{"formula": "near-interfacial V_O defect with one H atom added, a-Al2O3 on a-InGa3Zn2O8", "case": "5.2 Å deep in a-Al2O3, measured from interface 1", "xc": "DFT-r2SCAN", "remark": "one site in one model; one charge is only metastable; the passivant doesn't stay bonded at the defect; the same calculation in HSE06 missed its lab check", "defect level (+3/+2) above EV of a-InGa3Zn2O8 [eV]": 3.03, "defect level (+2/+1) above EV of a-InGa3Zn2O8 [eV]": 0.20}